Calculated properties

## Ru3Co7Cu4 (P3m1, No. 156), Pd_Cu (next to 3 Co, 6 Cu and 3 Ru), Pd doping level: 25%
AM05 results
density of states N(E) averaged over approximately E_F ± 0.4 eV: 0.997 states/eV per atom
spin polarization ratio near the Fermi energy: -30.18 %
total spin magnetic moment of the cell: 10.71 μB
maximum site-projected spin moment: 1.714 μB

## 4H(b)-TaSe2
HSE12s results
density of states N(E) averaged over approximately E_F ± 0.4 eV: 0.467 states/eV per atom

## Ti5InGa2 (I4/mcm, No. 140), neutral Vac_Ga, supercell of 32 atoms
HSE results
density of states N(E) averaged over approximately E_F ± 0.4 eV: 0.692 states/eV per atom

## Sr3Ag2Ga7 (C2/m), neutral Ag-on-Ga antisite (site 1 of 3), 36-atom cell
r²SCAN results
density of states N(E) averaged over approximately E_F ± 0.4 eV: 0.380 states/eV per atom

## TmNi4In (F-43m, No. 216)
GGA-PBEsol results
density of states N(E) averaged over approximately E_F ± 0.4 eV: 1.865 states/eV per atom
spin polarization ratio near the Fermi energy: -59.42 %
maximum site-projected spin moment: 1.456 μB

## La4SbTe2Se (P2/m, No. 10)
r²SCAN+SOC results
density of states N(E) averaged over approximately E_F ± 0.4 eV: 0.556 states/eV per atom

## HfTi4C5 (I4/m), Sc substituting for Ti, 1 in 12
r²SCAN+SOC results
density of states N(E) averaged over approximately E_F ± 0.4 eV: 0.155 states/eV per atom

## HfNb2WN2 (P4mm, No. 99), neutral W_Hf, supercell of 24 atoms
mBEEF results
density of states N(E) averaged over approximately E_F ± 0.4 eV: 0.548 states/eV per atom

## Pt3Si (C2/m), Au substituting for Pt (site 1 of 3), 1 in 24
GGA-PBEsol results
density of states N(E) averaged over approximately E_F ± 0.4 eV: 0.309 states/eV per atom

## Zr2Nb3Fe (R-3m), Sc substituting for Nb, 8.33% Sc
HISS results
density of states N(E) averaged over approximately E_F ± 0.4 eV: 0.616 states/eV per atom

## Ta3W3Mo (Cm, No. 8), Nb_W (site 1 of 3), 1 out of 12
r²SCAN+SOC results
density of states N(E) averaged over approximately E_F ± 0.4 eV: 0.681 states/eV per atom

## Sc2Pt3CuSi4 (P-4m2, No. 115), neutral Si_Pt (5-fold site), supercell of 40 atoms
r²SCAN+D3(BJ) results
density of states N(E) averaged over approximately E_F ± 0.4 eV: 0.362 states/eV per atom

## Y2PdAu3Ga4 (C222, No. 21), Pb_Ga (site 2 of 3), 1 out of 12
GGA-PBEsol results
density of states N(E) averaged over approximately E_F ± 0.4 eV: 0.491 states/eV per atom

## Th3P4-type La3Se4
optB88-vdW results
density of states N(E) averaged over approximately E_F ± 0.4 eV: 0.792 states/eV per atom

## Yb9Si13Ge2 (P1, No. 1), short dopant–dopant distance
r²SCAN-L results
density of states N(E) averaged over approximately E_F ± 0.4 eV: 0.359 states/eV per atom

## Y3Zn (P4/mmm, No. 123), Cd_Zn, 1 out of 8
HSE results
density of states N(E) averaged over approximately E_F ± 0.4 eV: 1.002 states/eV per atom